Relaxed structures from a DFT study of these cases:
- a 2-atom Sn cluster on bare CoSi2(111), ending in a Si-Co-Si trilayer
- a single Sn adatom on bare CoSi2(111), ending in a Si-Co-Si trilayer
- a 3-atom Sn cluster on bare CoSi2(111), ending in a Si-Co-Si trilayer
- a 4-atom Sn cluster on bare CoSi2(111), ending in a Si-Co-Si trilayer
- a 5-atom Sn cluster on bare CoSi2(111), ending in a Si-Co-Si trilayer
- a 6-atom Sn cluster on bare CoSi2(111), ending in a Si-Co-Si trilayer

They can include metastable forms and reference structures, such as a clean host or a free molecule. Learned potentials proposed many of the starting structures, and made any amorphous part.

A slab (Co27Si54Sn3), relaxed in RPBE with the first 27 atoms held:
84
Lattice="11.2586 0 0 -5.6293 9.7502 0 0 0 26.1" pbc="T T F"
Si 0 0 2
Si 3.753 0 2
Si 7.506 0 2
Si -1.876 3.25 2
Si 1.876 3.25 2
Si 5.629 3.25 2
Si -3.753 6.5 2
Si 0 6.5 2
Si 3.753 6.5 2
Co 0 2.167 2.766
Co 3.753 2.167 2.766
Co 7.506 2.167 2.766
Co -1.876 5.417 2.766
Co 1.876 5.417 2.766
Co 5.629 5.417 2.766
Co -3.753 8.667 2.766
Co 0 8.667 2.766
Co 3.753 8.667 2.766
Si 1.876 1.083 3.532
Si 5.629 1.083 3.532
Si 9.382 1.083 3.532
Si 0 4.333 3.532
Si 3.753 4.333 3.532
Si 7.506 4.333 3.532
Si -1.876 7.584 3.532
Si 1.876 7.584 3.532
Si 5.629 7.584 3.532
Si 0.001 2.166 5.064
Si 3.755 2.164 5.058
Si 7.502 2.168 5.067
Si -1.88 5.42 5.066
Si 1.886 5.422 5.06
Si 5.629 5.417 5.056
Si -3.75 8.666 5.058
Si -0.008 8.671 5.064
Si 3.753 8.656 5.06
Co 1.881 1.081 5.924
Co 5.626 1.085 5.937
Co 9.379 1.073 5.914
Co 0.007 4.341 5.914
Co 3.76 4.329 5.925
Co 7.5 4.337 5.939
Co -1.88 7.585 5.937
Co 1.87 7.587 5.918
Co 5.637 7.58 5.925
Si -1.875 3.249 6.747
Si 7.503 0 6.78
Si 1.88 3.248 6.77
Si 5.63 3.248 6.789
Si -3.751 6.5 6.789
Si -0.001 6.502 6.78
Si 3.75 6.502 6.762
Si -5.626 9.748 6.77
Si -1.872 9.748 6.8
Si 9.399 1.071 8.245
Si 0.019 4.325 8.245
Si 1.869 1.088 8.251
Si 5.627 1.096 8.28
Si 3.748 4.324 8.253
Si 7.49 4.343 8.283
Si -1.888 7.579 8.28
Si 1.871 7.587 8.255
Si 5.636 7.592 8.253
Co 7.508 0.01 9.134
Co -1.869 3.246 9.065
Co 1.887 3.25 9.126
Co -0.008 6.494 9.134
Co 3.75 6.502 9.098
Co -5.624 9.741 9.126
Co 5.61 3.249 9.174
Co -3.761 6.517 9.174
Co -1.87 9.747 9.159
Si 7.573 2.149 9.84
Si 0 2.167 9.801
Si -1.828 5.367 9.84
Si 1.879 5.421 9.812
Si 5.585 5.443 9.842
Si 0.015 8.658 9.812
Si 3.75 8.662 9.812
Si 3.699 2.136 9.862
Si -3.753 8.729 9.862
Sn 5.746 3.324 11.777
Sn 7.5 6.363 11.777
Sn 6.884 4.692 14.015

A slab (Co27Si54Sn4), relaxed in r2SCAN+rVV10 with the first 27 atoms held:
85
Lattice="11.2586 0 0 -5.6293 9.7502 0 0 0 26.1" pbc="T T F"
Si 0 0 2
Si 3.753 0 2
Si 7.506 0 2
Si -1.876 3.25 2
Si 1.876 3.25 2
Si 5.629 3.25 2
Si -3.753 6.5 2
Si 0 6.5 2
Si 3.753 6.5 2
Co 0 2.167 2.766
Co 3.753 2.167 2.766
Co 7.506 2.167 2.766
Co -1.876 5.417 2.766
Co 1.876 5.417 2.766
Co 5.629 5.417 2.766
Co -3.753 8.667 2.766
Co 0 8.667 2.766
Co 3.753 8.667 2.766
Si 1.876 1.083 3.532
Si 5.629 1.083 3.532
Si 9.382 1.083 3.532
Si 0 4.333 3.532
Si 3.753 4.333 3.532
Si 7.506 4.333 3.532
Si -1.876 7.584 3.532
Si 1.876 7.584 3.532
Si 5.629 7.584 3.532
Si -0.003 2.176 5.042
Si 3.769 2.175 5.036
Si 7.5 2.179 5.038
Si -1.88 5.416 5.018
Si 1.881 5.419 5.023
Si 5.642 5.417 5.021
Si -3.749 8.638 5.04
Si 0 8.669 5.031
Si 3.749 8.651 5.042
Co 1.885 1.069 5.806
Co 9.369 1.083 5.849
Co 3.765 4.357 5.84
Co 5.635 1.084 5.865
Co -0.01 4.359 5.855
Co 7.508 4.35 5.861
Co -1.864 7.566 5.855
Co 1.861 7.576 5.863
Co 5.621 7.559 5.871
Si 3.75 0 6.607
Si 7.496 0 6.643
Si 11.256 0.001 6.564
Si 1.878 3.253 6.559
Si 5.624 3.263 6.616
Si 9.372 3.256 6.602
Si 7.5 6.503 6.649
Si -0.005 6.494 6.654
Si 3.737 6.497 6.656
Si 1.897 1.095 8.066
Si 5.639 1.093 8.138
Si 9.345 1.093 8.122
Si 0.018 4.333 8.117
Si 3.777 4.343 8.113
Si 7.49 4.343 8.137
Si 5.616 7.55 8.142
Si -1.855 7.562 8.084
Si 1.861 7.57 8.086
Co -0.009 0.041 8.844
Co 1.915 3.231 8.826
Co 9.379 3.243 8.902
Co 5.627 3.262 8.931
Co -1.897 9.718 8.939
Co -3.72 6.538 9.03
Co 1.881 9.703 9.016
Co 3.684 6.516 9.051
Co 0.017 6.53 9.184
Si -0.003 2.164 9.536
Si 7.491 2.177 9.547
Si -1.909 5.347 9.534
Si -3.847 8.744 9.453
Si -0.031 8.744 9.519
Si 3.843 8.721 9.492
Si 3.768 2.155 9.553
Si 1.88 5.289 9.599
Si 5.621 5.416 9.581
Sn 2.017 7.635 11.178
Sn -2.086 7.679 11.207
Sn 1.827 2.87 11.479
Sn -0.141 5.259 11.682

A slab (Co27Si54Sn4), relaxed in r2SCAN+rVV10 with the first 27 atoms held:
85
Lattice="11.2586 0 0 -5.6293 9.7502 0 0 0 26.1" pbc="T T F"
Si 0 0 2
Si 3.753 0 2
Si 7.506 0 2
Si -1.876 3.25 2
Si 1.876 3.25 2
Si 5.629 3.25 2
Si -3.753 6.5 2
Si 0 6.5 2
Si 3.753 6.5 2
Co 0 2.167 2.766
Co 3.753 2.167 2.766
Co 7.506 2.167 2.766
Co -1.876 5.417 2.766
Co 1.876 5.417 2.766
Co 5.629 5.417 2.766
Co -3.753 8.667 2.766
Co 0 8.667 2.766
Co 3.753 8.667 2.766
Si 1.876 1.083 3.532
Si 5.629 1.083 3.532
Si 9.382 1.083 3.532
Si 0 4.333 3.532
Si 3.753 4.333 3.532
Si 7.506 4.333 3.532
Si -1.876 7.584 3.532
Si 1.876 7.584 3.532
Si 5.629 7.584 3.532
Si 0.015 2.178 5.039
Si 3.766 2.163 5.021
Si 7.489 2.17 5.031
Si -1.877 5.414 5.029
Si 1.881 5.417 5.024
Si 5.632 5.412 5.026
Si -3.735 8.663 5.029
Si 0.001 8.67 5.02
Si 3.747 8.658 5.035
Co 9.38 1.087 5.828
Co 3.755 4.323 5.843
Co -1.864 7.58 5.848
Co 5.645 7.583 5.847
Co 1.906 1.078 5.857
Co 5.618 1.075 5.864
Co 0.007 4.349 5.875
Co 7.502 4.336 5.859
Co 1.859 7.578 5.861
Si 0.004 0.008 6.592
Si 1.885 3.249 6.636
Si 3.748 6.497 6.618
Si 5.63 3.24 6.663
Si -1.873 3.251 6.653
Si -3.746 6.495 6.659
Si 0.011 6.502 6.699
Si -1.863 9.741 6.691
Si 1.874 9.746 6.654
Si 1.905 1.087 8.141
Si 9.364 1.097 8.102
Si 3.779 4.326 8.126
Si 7.501 4.332 8.142
Si -1.862 7.559 8.078
Si 5.631 7.551 8.123
Si 5.627 1.072 8.153
Si 0.01 4.351 8.164
Si 1.879 7.579 8.151
Co 11.224 0.012 8.867
Co 1.896 3.252 8.93
Co 3.775 6.477 8.895
Co 7.521 0.038 8.952
Co 5.633 3.239 8.973
Co 9.385 3.228 8.957
Co -3.713 6.518 9.007
Co -0.055 6.526 9.091
Co -1.857 9.666 9.065
Si 0.01 2.168 9.542
Si -3.86 8.722 9.489
Si 3.76 2.154 9.588
Si 7.516 2.186 9.621
Si -1.89 5.319 9.584
Si 1.903 5.392 9.634
Si 5.64 5.4 9.614
Si 3.772 8.669 9.609
Si 0.112 8.703 9.703
Sn -2.086 7.638 11.214
Sn 3.823 6.672 11.574
Sn 2.075 9.481 11.665
Sn 0.724 6.608 11.801

A slab (Co27Si54Sn4), relaxed in r2SCAN+rVV10 with the first 27 atoms held:
85
Lattice="11.2586 0 0 -5.6293 9.7502 0 0 0 26.1" pbc="T T F"
Si 0 0 2
Si 3.753 0 2
Si 7.506 0 2
Si -1.876 3.25 2
Si 1.876 3.25 2
Si 5.629 3.25 2
Si -3.753 6.5 2
Si 0 6.5 2
Si 3.753 6.5 2
Co 0 2.167 2.766
Co 3.753 2.167 2.766
Co 7.506 2.167 2.766
Co -1.876 5.417 2.766
Co 1.876 5.417 2.766
Co 5.629 5.417 2.766
Co -3.753 8.667 2.766
Co 0 8.667 2.766
Co 3.753 8.667 2.766
Si 1.876 1.083 3.532
Si 5.629 1.083 3.532
Si 9.382 1.083 3.532
Si 0 4.333 3.532
Si 3.753 4.333 3.532
Si 7.506 4.333 3.532
Si -1.876 7.584 3.532
Si 1.876 7.584 3.532
Si 5.629 7.584 3.532
Si 0.002 2.163 5.033
Si 3.753 2.163 5.029
Si 7.504 2.167 5.032
Si -1.883 5.419 5.031
Si 1.875 5.417 5.029
Si 5.633 5.418 5.029
Si -3.747 8.663 5.034
Si -0.005 8.671 5.031
Si 3.757 8.667 5.033
Co 1.881 1.073 5.848
Co -0.009 4.334 5.838
Co 3.759 4.33 5.839
Co 1.871 7.591 5.838
Co 5.64 7.584 5.848
Co 5.628 1.085 5.861
Co 9.381 1.084 5.852
Co 7.503 4.334 5.861
Co -1.879 7.585 5.856
Si 1.876 3.253 6.635
Si 3.749 6.499 6.635
Si 3.754 -0.001 6.664
Si 7.503 0 6.663
Si 11.256 0.001 6.663
Si -1.878 3.252 6.663
Si 5.624 3.253 6.679
Si -3.752 6.499 6.665
Si 0.003 6.498 6.652
Si 1.864 1.084 8.14
Si 9.376 1.087 8.14
Si -0.007 4.334 8.123
Si 3.767 4.325 8.123
Si 1.872 7.588 8.123
Si 5.622 7.594 8.14
Si 5.634 1.1 8.151
Si 7.493 4.321 8.151
Si -1.868 7.578 8.156
Co 1.859 3.239 8.909
Co 3.754 6.52 8.909
Co 3.756 0.011 8.968
Co 7.501 -0.001 8.967
Co 11.245 0.008 8.976
Co 5.635 3.247 9.01
Co -1.878 3.255 8.967
Co 0.01 6.494 8.963
Co 7.498 6.492 8.969
Si -0.005 2.172 9.637
Si 7.523 2.156 9.611
Si -1.885 5.408 9.632
Si 1.897 5.405 9.593
Si -3.762 8.672 9.586
Si 0.003 8.678 9.632
Si 3.745 8.668 9.637
Si 3.726 2.171 9.663
Si 5.611 5.438 9.663
Sn 2.009 3.439 11.624
Sn 3.655 6.29 11.624
Sn 0.08 6.454 11.58
Sn 5.242 3.474 11.704

A slab (Co27Si54Sn4), relaxed in r2SCAN+rVV10 with the first 27 atoms held:
85
Lattice="11.2586 0 0 -5.6293 9.7502 0 0 0 26.1" pbc="T T F"
Si 0 0 2
Si 3.753 0 2
Si 7.506 0 2
Si -1.876 3.25 2
Si 1.876 3.25 2
Si 5.629 3.25 2
Si -3.753 6.5 2
Si 0 6.5 2
Si 3.753 6.5 2
Co 0 2.167 2.766
Co 3.753 2.167 2.766
Co 7.506 2.167 2.766
Co -1.876 5.417 2.766
Co 1.876 5.417 2.766
Co 5.629 5.417 2.766
Co -3.753 8.667 2.766
Co 0 8.667 2.766
Co 3.753 8.667 2.766
Si 1.876 1.083 3.532
Si 5.629 1.083 3.532
Si 9.382 1.083 3.532
Si 0 4.333 3.532
Si 3.753 4.333 3.532
Si 7.506 4.333 3.532
Si -1.876 7.584 3.532
Si 1.876 7.584 3.532
Si 5.629 7.584 3.532
Si -0.003 2.163 5.029
Si 3.754 2.159 5.034
Si 7.511 2.163 5.029
Si -1.875 5.417 5.027
Si 1.872 5.419 5.034
Si 5.637 5.42 5.034
Si -3.751 8.665 5.026
Si 0 8.665 5.027
Si 3.754 8.671 5.03
Co 3.754 4.333 5.839
Co -1.876 7.583 5.84
Co 1.872 1.081 5.854
Co 5.635 1.081 5.854
Co 9.383 1.083 5.863
Co -0.002 4.329 5.853
Co 7.51 4.329 5.854
Co 1.878 7.588 5.854
Co 5.629 7.588 5.854
Si 1.877 3.25 6.638
Si 5.63 3.249 6.638
Si 3.753 6.5 6.638
Si 7.51 0.002 6.661
Si 11.255 0.002 6.66
Si 9.383 3.245 6.66
Si -3.75 6.501 6.655
Si -0.002 6.501 6.654
Si -1.876 9.747 6.655
Si 1.881 1.068 8.14
Si 5.627 1.068 8.141
Si -0.009 4.342 8.14
Si 3.755 4.332 8.129
Si 7.518 4.342 8.141
Si -1.875 7.582 8.12
Si 1.864 7.587 8.141
Si 5.645 7.587 8.14
Si 9.383 1.082 8.15
Co 1.877 3.248 8.932
Co 5.632 3.248 8.932
Co 3.755 6.5 8.932
Co -1.875 3.266 8.968
Co -3.751 6.499 8.963
Co 0.001 6.499 8.962
Co -5.613 9.741 8.968
Co -1.875 9.749 8.962
Co 1.863 9.74 8.969
Si 0.036 2.186 9.633
Si 3.754 2.168 9.567
Si 7.473 2.186 9.634
Si 1.879 5.415 9.568
Si 5.629 5.415 9.567
Si -1.875 5.469 9.614
Si -3.706 8.64 9.614
Si -0.045 8.639 9.613
Si 3.754 8.626 9.634
Sn 7.649 0.079 11.532
Sn 11.118 0.081 11.53
Sn 9.383 3.084 11.53
Sn 9.385 1.081 13.617

A slab (Co27Si54Sn4), relaxed in RPBE with the first 27 atoms held:
85
Lattice="11.2586 0 0 -5.6293 9.7502 0 0 0 26.1" pbc="T T F"
Si 0 0 2
Si 3.753 0 2
Si 7.506 0 2
Si -1.876 3.25 2
Si 1.876 3.25 2
Si 5.629 3.25 2
Si -3.753 6.5 2
Si 0 6.5 2
Si 3.753 6.5 2
Co 0 2.167 2.766
Co 3.753 2.167 2.766
Co 7.506 2.167 2.766
Co -1.876 5.417 2.766
Co 1.876 5.417 2.766
Co 5.629 5.417 2.766
Co -3.753 8.667 2.766
Co 0 8.667 2.766
Co 3.753 8.667 2.766
Si 1.876 1.083 3.532
Si 5.629 1.083 3.532
Si 9.382 1.083 3.532
Si 0 4.333 3.532
Si 3.753 4.333 3.532
Si 7.506 4.333 3.532
Si -1.876 7.584 3.532
Si 1.876 7.584 3.532
Si 5.629 7.584 3.532
Si 0.011 2.175 5.073
Si 3.762 2.164 5.05
Si 7.482 2.173 5.059
Si -1.879 5.414 5.058
Si 1.878 5.419 5.06
Si 5.63 5.414 5.054
Si -3.74 8.665 5.058
Si -0.001 8.668 5.055
Si 3.745 8.659 5.07
Co 1.903 1.078 5.929
Co 5.617 1.073 5.943
Co 9.364 1.091 5.894
Co 3.755 4.326 5.912
Co 7.501 4.338 5.931
Co -1.866 7.577 5.919
Co 5.641 7.583 5.918
Co 0.002 4.352 5.952
Co 1.859 7.58 5.955
Si -0.007 0.013 6.717
Si 5.626 3.241 6.78
Si -1.876 3.253 6.772
Si 1.88 3.251 6.763
Si -3.75 6.498 6.774
Si 0.006 6.504 6.824
Si 3.748 6.497 6.752
Si -1.87 9.739 6.806
Si 1.869 9.746 6.79
Si 9.35 1.102 8.208
Si 3.773 4.331 8.239
Si -1.873 7.561 8.198
Si 5.627 7.561 8.241
Si 1.897 1.088 8.261
Si 5.617 1.066 8.286
Si 7.497 4.339 8.261
Si 0.003 4.353 8.293
Si 1.873 7.581 8.31
Co 11.197 0.028 9.034
Co 7.52 0.045 9.144
Co 5.623 3.24 9.135
Co 9.378 3.223 9.125
Co 1.895 3.26 9.104
Co 3.78 6.476 9.079
Co -3.714 6.527 9.178
Co -1.86 9.653 9.238
Co -0.073 6.531 9.265
Si -3.893 8.74 9.7
Si 3.747 2.145 9.8
Si 0.019 2.173 9.772
Si 7.502 2.205 9.848
Si -1.906 5.31 9.816
Si 5.652 5.399 9.824
Si 1.897 5.401 9.867
Si 3.773 8.669 9.856
Si 0.11 8.705 9.968
Sn -2.157 7.695 11.514
Sn 3.802 6.667 11.844
Sn 2.042 9.481 11.95
Sn 0.682 6.535 12.093

A slab (Co27Si54Sn4), relaxed in RPBE with the first 27 atoms held:
85
Lattice="11.2586 0 0 -5.6293 9.7502 0 0 0 26.1" pbc="T T F"
Si 0 0 2
Si 3.753 0 2
Si 7.506 0 2
Si -1.876 3.25 2
Si 1.876 3.25 2
Si 5.629 3.25 2
Si -3.753 6.5 2
Si 0 6.5 2
Si 3.753 6.5 2
Co 0 2.167 2.766
Co 3.753 2.167 2.766
Co 7.506 2.167 2.766
Co -1.876 5.417 2.766
Co 1.876 5.417 2.766
Co 5.629 5.417 2.766
Co -3.753 8.667 2.766
Co 0 8.667 2.766
Co 3.753 8.667 2.766
Si 1.876 1.083 3.532
Si 5.629 1.083 3.532
Si 9.382 1.083 3.532
Si 0 4.333 3.532
Si 3.753 4.333 3.532
Si 7.506 4.333 3.532
Si -1.876 7.584 3.532
Si 1.876 7.584 3.532
Si 5.629 7.584 3.532
Si -0.005 2.164 5.063
Si 3.753 2.16 5.064
Si 7.511 2.164 5.063
Si -1.876 5.418 5.055
Si 1.871 5.42 5.064
Si 5.635 5.42 5.064
Si -3.752 8.666 5.055
Si -0.001 8.666 5.056
Si 3.753 8.672 5.063
Co 1.869 1.08 5.928
Co 5.637 1.08 5.928
Co -0.007 4.328 5.928
Co 3.753 4.333 5.9
Co 7.513 4.328 5.928
Co -1.877 7.583 5.91
Co 1.877 7.592 5.928
Co 5.629 7.592 5.928
Co 9.382 1.083 5.957
Si 3.753 0.001 6.766
Si 7.508 0.001 6.791
Si 11.256 0.001 6.79
Si 9.382 3.247 6.79
Si 1.881 3.252 6.762
Si 5.625 3.252 6.762
Si -3.754 6.5 6.766
Si 0 6.5 6.766
Si 3.753 6.495 6.762
Si 3.753 4.334 8.235
Si -1.876 7.583 8.228
Si 1.879 1.076 8.259
Si 5.627 1.076 8.259
Si 9.382 1.083 8.307
Si -0.004 4.339 8.259
Si 7.511 4.339 8.259
Si 1.869 7.585 8.259
Si 5.637 7.585 8.259
Co 3.753 0.006 9.121
Co 1.877 3.25 9.104
Co 5.629 3.25 9.104
Co 0.006 6.497 9.12
Co 3.753 6.501 9.104
Co 7.5 6.497 9.121
Co -1.876 3.274 9.158
Co -5.607 9.738 9.158
Co 1.855 9.738 9.159
Si 3.753 2.179 9.793
Si 1.887 5.411 9.793
Si 5.618 5.411 9.793
Si -1.876 5.486 9.81
Si -3.692 8.631 9.81
Si -0.061 8.631 9.809
Si 0.044 2.192 9.866
Si 7.461 2.192 9.866
Si 3.753 8.616 9.868
Sn 7.609 0.06 11.798
Sn 11.153 0.061 11.798
Sn 9.38 3.122 11.797
Sn 9.382 1.08 13.915

A slab (Co27Si54Sn5), relaxed in r2SCAN+rVV10 with the first 27 atoms held:
86
Lattice="11.2586 0 0 -5.6293 9.7502 0 0 0 26.1" pbc="T T F"
Si 0 0 2
Si 3.753 0 2
Si 7.506 0 2
Si -1.876 3.25 2
Si 1.876 3.25 2
Si 5.629 3.25 2
Si -3.753 6.5 2
Si 0 6.5 2
Si 3.753 6.5 2
Co 0 2.167 2.766
Co 3.753 2.167 2.766
Co 7.506 2.167 2.766
Co -1.876 5.417 2.766
Co 1.876 5.417 2.766
Co 5.629 5.417 2.766
Co -3.753 8.667 2.766
Co 0 8.667 2.766
Co 3.753 8.667 2.766
Si 1.876 1.083 3.532
Si 5.629 1.083 3.532
Si 9.382 1.083 3.532
Si 0 4.333 3.532
Si 3.753 4.333 3.532
Si 7.506 4.333 3.532
Si -1.876 7.584 3.532
Si 1.876 7.584 3.532
Si 5.629 7.584 3.532
Si 0 2.154 5.039
Si 3.751 2.151 5.046
Si 7.513 2.157 5.034
Si -1.879 5.421 5.036
Si 1.87 5.43 5.045
Si 5.637 5.427 5.041
Si -3.749 8.665 5.03
Si 0.004 8.66 5.026
Si 3.752 8.666 5.025
Co 5.642 1.065 5.839
Co -0.014 4.33 5.831
Co 3.756 4.335 5.825
Co 7.507 4.321 5.849
Co -1.869 7.595 5.846
Co 5.624 7.604 5.848
Co 1.869 1.065 5.872
Co 9.379 1.072 5.853
Co 1.873 7.605 5.865
Si 9.381 3.248 6.64
Si 1.869 3.256 6.604
Si 5.618 3.252 6.603
Si -0.002 6.499 6.628
Si 3.753 6.508 6.623
Si 7.497 6.513 6.59
Si -1.882 9.747 6.639
Si 1.882 9.746 6.671
Si 5.625 9.744 6.672
Si 5.639 1.057 8.071
Si 9.396 1.061 8.083
Si -0.015 4.334 8.104
Si 3.752 4.349 8.099
Si 7.517 4.352 8.117
Si -1.868 7.583 8.127
Si 5.634 7.593 8.137
Si 1.873 1.057 8.155
Si 1.89 7.594 8.151
Co 5.595 3.222 8.919
Co 1.872 3.283 8.894
Co -3.734 6.498 8.867
Co 0.002 6.477 8.935
Co 3.736 6.485 8.916
Co 3.798 0.014 8.985
Co 9.39 3.21 9.002
Co 7.536 0.043 9.108
Co 11.213 0.036 9.062
Si 7.455 2.252 9.448
Si 0.084 2.231 9.54
Si 3.669 2.211 9.509
Si -1.871 5.42 9.588
Si 1.865 5.411 9.582
Si 5.627 5.402 9.598
Si -3.73 8.648 9.619
Si 0.008 8.589 9.566
Si 3.772 8.572 9.706
Sn 5.533 1.087 11.205
Sn 9.303 1.288 11.226
Sn 7.378 6.372 11.556
Sn 4.074 6.481 11.643
Sn 5.905 9.065 11.799

A slab (Co27Si54Sn5), relaxed in r2SCAN+rVV10 with the first 27 atoms held:
86
Lattice="11.2586 0 0 -5.6293 9.7502 0 0 0 26.1" pbc="T T F"
Si 0 0 2
Si 3.753 0 2
Si 7.506 0 2
Si -1.876 3.25 2
Si 1.876 3.25 2
Si 5.629 3.25 2
Si -3.753 6.5 2
Si 0 6.5 2
Si 3.753 6.5 2
Co 0 2.167 2.766
Co 3.753 2.167 2.766
Co 7.506 2.167 2.766
Co -1.876 5.417 2.766
Co 1.876 5.417 2.766
Co 5.629 5.417 2.766
Co -3.753 8.667 2.766
Co 0 8.667 2.766
Co 3.753 8.667 2.766
Si 1.876 1.083 3.532
Si 5.629 1.083 3.532
Si 9.382 1.083 3.532
Si 0 4.333 3.532
Si 3.753 4.333 3.532
Si 7.506 4.333 3.532
Si -1.876 7.584 3.532
Si 1.876 7.584 3.532
Si 5.629 7.584 3.532
Si 0.002 2.162 5.032
Si 3.744 2.165 5.034
Si 7.504 2.164 5.033
Si -1.878 5.419 5.032
Si 1.876 5.416 5.034
Si 5.624 5.424 5.031
Si -3.755 8.664 5.029
Si -0.004 8.658 5.034
Si 3.758 8.657 5.031
Co 5.618 1.075 5.836
Co 9.386 1.071 5.839
Co 0.005 4.335 5.845
Co 3.748 4.339 5.849
Co 7.498 4.342 5.838
Co 1.88 7.575 5.85
Co 1.87 1.077 5.858
Co -1.883 7.58 5.858
Co 5.632 7.584 5.871
Si 7.502 0.002 6.642
Si 5.63 3.245 6.641
Si 9.372 3.244 6.626
Si 1.876 3.245 6.658
Si -0.004 6.502 6.659
Si 3.755 6.501 6.66
Si 7.502 6.495 6.69
Si -1.883 9.746 6.67
Si 5.623 9.749 6.689
Si 1.861 1.069 8.15
Si 5.61 1.07 8.125
Si 9.388 1.063 8.126
Si -0.003 4.33 8.133
Si 3.749 4.322 8.143
Si 7.493 4.346 8.126
Si 1.867 7.582 8.144
Si -1.894 7.574 8.15
Si 5.651 7.594 8.169
Co -1.873 3.25 8.893
Co 5.609 3.232 8.927
Co 1.853 9.738 8.927
Co 0.004 0.001 9.037
Co 1.87 3.239 8.968
Co -3.748 6.5 9.037
Co -0.011 6.496 8.969
Co 3.765 6.505 8.962
Co -1.892 9.739 8.978
Si -0.014 2.201 9.644
Si 3.749 2.152 9.628
Si 7.504 2.163 9.579
Si -1.853 5.385 9.643
Si 1.875 5.414 9.569
Si -0.013 8.669 9.627
Si 5.618 5.386 9.66
Si -3.74 8.673 9.658
Si 3.722 8.669 9.661
Sn 7.6 0.143 11.628
Sn 9.173 3.126 11.611
Sn 5.802 3.257 11.627
Sn 10.892 0.22 11.693
Sn 7.516 6.067 11.694

A slab (Co27Si54Sn5), relaxed in r2SCAN+rVV10 with the first 27 atoms held:
86
Lattice="11.2586 0 0 -5.6293 9.7502 0 0 0 26.1" pbc="T T F"
Si 0 0 2
Si 3.753 0 2
Si 7.506 0 2
Si -1.876 3.25 2
Si 1.876 3.25 2
Si 5.629 3.25 2
Si -3.753 6.5 2
Si 0 6.5 2
Si 3.753 6.5 2
Co 0 2.167 2.766
Co 3.753 2.167 2.766
Co 7.506 2.167 2.766
Co -1.876 5.417 2.766
Co 1.876 5.417 2.766
Co 5.629 5.417 2.766
Co -3.753 8.667 2.766
Co 0 8.667 2.766
Co 3.753 8.667 2.766
Si 1.876 1.083 3.532
Si 5.629 1.083 3.532
Si 9.382 1.083 3.532
Si 0 4.333 3.532
Si 3.753 4.333 3.532
Si 7.506 4.333 3.532
Si -1.876 7.584 3.532
Si 1.876 7.584 3.532
Si 5.629 7.584 3.532
Si -0.002 2.162 5.034
Si 3.758 2.163 5.03
Si 7.507 2.166 5.028
Si -1.877 5.417 5.033
Si 1.879 5.42 5.033
Si 5.635 5.418 5.026
Si -3.751 8.661 5.026
Si 0.001 8.666 5.028
Si 3.754 8.666 5.026
Co 1.879 1.075 5.846
Co -0.003 4.335 5.84
Co 3.761 4.335 5.846
Co 5.628 7.584 5.838
Co 5.634 1.081 5.864
Co 9.375 1.081 5.861
Co 7.507 4.33 5.853
Co -1.873 7.583 5.853
Co 1.875 7.59 5.861
Si 1.878 3.249 6.647
Si 3.751 0 6.653
Si 7.505 0.001 6.676
Si 11.257 -0.001 6.652
Si -1.872 3.252 6.661
Si 5.629 3.251 6.652
Si 0 6.495 6.661
Si 3.753 6.502 6.652
Si 7.501 6.503 6.656
Si 1.869 1.08 8.127
Si 5.65 1.071 8.142
Si 9.378 1.073 8.149
Si 0.011 4.327 8.135
Si 3.751 4.341 8.127
Si 7.508 4.345 8.138
Si -1.885 7.575 8.138
Si 1.883 7.592 8.15
Si 5.627 7.585 8.116
Co 0 0.005 8.955
Co -1.866 3.248 8.965
Co 1.876 3.25 8.952
Co 5.639 3.258 8.957
Co 0.007 6.491 8.965
Co 3.748 6.497 8.955
Co 7.502 6.502 8.968
Co -1.878 9.738 8.957
Co 1.883 9.747 9.027
Si -0.009 2.158 9.635
Si 3.743 2.172 9.562
Si 7.528 2.212 9.636
Si -1.878 5.417 9.595
Si 1.88 5.428 9.635
Si 5.627 5.466 9.607
Si -3.797 8.644 9.607
Si -0.029 8.625 9.636
Si 3.805 8.636 9.602
Sn 7.264 0.139 11.542
Sn 3.715 0.175 11.555
Sn 1.98 3.188 11.575
Sn 5.462 3.195 11.555
Sn 5.566 1.12 13.61
